Task: estimate the r2SCAN+rVV10 result for a surface O atom (bonded to 2 Zr; 0.2 Å below the surface's top heavy atom; one of 8 alike) of bare monoclinic ZrO2(001) (remark: the surface is metastable, as it has a lower form).
Answer: shortest bond length O-Zr 1.99 Å and longest bond length O-Zr 2.10 Å